The initial uptake of tetrakis(dimethylamido)hafnium after the inhibitor (dimethylamino)trimethylsilane (100 Pa; a layer with a one-molecule gap in each cell wherever it stays) on bare W(110) versus hydroxylated wurtzite ZnO(0001), with 5.6 bridging OH per nm² (at 10 Pa precursor) was studied in transition-state theory on rev-vdW-DF2//r2SCAN+rVV10 (no better than guessing on published processes) (remark: this method missed its lab check on sticking probabilities; first steps on ideal surfaces, not a film's selectivity; this approach missed its lab check on selectivity; uptake on W(110) may be too high), where its base-10 logarithm of the uptake rate on W(110) relative to ZnO at 350 °C equals 0.0.